Simulation summary

Sr2TiO(PO4)2 (Cc)
functional: r²SCAN
rms displacement u_rms of Sr along [100] at T = 298 K: 0.085 Å
rms vibrational amplitude of Sr in the b direction at 298 K: 0.085 Å
root-mean-square displacement of strontium along the c axis at 298 K: 0.098 Å
rms displacement u_rms of Ti along [100] at T = 298 K: 0.071 Å
rms vibrational amplitude of Ti in the b direction at 298 K: 0.067 Å
root-mean-square displacement of titanium along the c axis at 298 K: 0.073 Å